Calculated properties

Within CCSD(T) with measured sublimation enthalpies and rev-vdW-DF2's formation energy of the solid, the reaction Sc(MeCp)3(g) + SiH4(g) → ScSi(s) + 3 cyclo[C(CH2)CHCHCHCH](g) + 7/2 H2(g) is found to have a reaction enthalpy at 298 K of 5.25 eV.

Within ωB97M-V with measured sublimation enthalpies, the reaction Ni(CH2CHCH2)2(g) + 12 H2O(g) → Ni(s) + 6 CO2(g) + 17 H2(g) (remark: this method missed its lab check) is found to have a reaction enthalpy at 298 K of 3.37 eV.

the reaction TiCl4(g) + 5/2 SiH3N(CH3)2(g) → TiSi2(s) + 5/2 CH3NCH2(g) + 1/2 SiCl2(g) + 7/2 H2(g) + 3 HCl(g) was studied in ωB97M-V with measured sublimation enthalpies and rev-vdW-DF2's formation energy of the solid (remark: this method missed its lab check), where its reaction enthalpy at 298 K equals 5.15 eV.

Within CCSD(T) with measured sublimation enthalpies and rev-vdW-DF2's formation energy of the solid, the overall reaction MoO<sub>2</sub>Cl<sub>2</sub>(g) + 10 SiHCl<sub>3</sub>(g) = MoSi<sub>2</sub>(s) + 8 SiCl<sub>4</sub>(g) + 3 H<sub>2</sub>(g) + 2 H<sub>2</sub>O(g) is found to have a reaction enthalpy at 298 K of -3.86 eV.